DFT results

Compound & Case & Theory & Remark & Change in the mean binding-energy difference O 1s less In 3d (relative to crystalline In2O3) [eV] & Change in the mean binding-energy difference O 1s less Ga 2p (relative to crystalline β-Ga2O3) [eV] & Change in the mean binding-energy difference O 1s less Zn 2p (relative to crystalline ZnO) [eV] \\
\hline
amorphous In-Ga-Zn oxide (In:Ga:Zn = 3:1:1) & defect-free, quenched sample 5 & LAK ΔSCF on r2SCAN geometries & such values missed their lab check; a learned potential made the glass & 0.05 & -0.39 & -0.50 \\